Mg4Te3S (Cm); PET-OMat-S+D3(BJ) (machine-learned potential); bulk modulus: 40 GPa
Al3PAs2 (I-4m2); PBE+D3(BJ); bulk modulus: 78 GPa
NbMo (Pm-3m); GGA-PBEsol; bulk modulus: 232 GPa
Ag2Se (Cmcm), started as Cmcm; r2SCAN meta-GGA; bulk modulus: 30 GPa
ordered CuMnAs0.5Sb0.5 (P4mm); MACE-MPA-0 (machine-learned potential) (remark: not the ground state); bulk modulus: 55 GPa
MgSnN2 (P3m1); PET-OMAD-S (machine-learned potential); bulk modulus: 122 GPa
B2NP (P-6m2); rev-vdW-DF2; bulk modulus: 90 GPa
K2TaBiO6 (Fm-3m); MACE-MPA-0 (machine-learned potential); bulk modulus: 121 GPa
BaSrHfNbO6 (Pmmm); SevenNet-0 (machine-learned potential); bulk modulus: 157 GPa
HfSiC2 (R3m); PET-OMat-S (machine-learned potential); bulk modulus: 159 GPa
K3ClI2 (P-3m1); MACE-MPA-0 (machine-learned potential); bulk modulus: 13 GPa
MoHfSiN (R3m); PET-MAD-S 1.6 (machine-learned potential); bulk modulus: 189 GPa
KBiTe2 (R-3m); SevenNet-0 (machine-learned potential); bulk modulus: 24 GPa
InY2AlN4 (P-4m2); MACE-MPA-0 (machine-learned potential); bulk modulus: 127 GPa
W2MoHfSi5 (Cm); PET-MAD-S 1.6 (machine-learned potential); bulk modulus: 195 GPa
In2AlAs3 (P3m1); PET-OMAD-S (machine-learned potential); bulk modulus: 57 GPa